Simulation summary

Al at a (10-11)[1-210] STGB in hcp Ru, substituting for Ru, 2.53 solute atoms per nm² / r2SCAN / minimum Al-Ru internuclear distance: 2.54 Å / Q_Bader of solute Al: 2.09 e / normal expansion relative to the clean grain boundary: -0.02 Å